* lead iron tantalate (Pb₂FeTaO₆) (No. 123), +0.8% isotropic strain within the (001) plane: PET-OMat-S (machine-learned potential) (remark: not the ground state) strain-induced change in total energy 1.685 meV atom⁻¹, direction-averaged in-plane stress σip (positive for tension) 2.497 GPa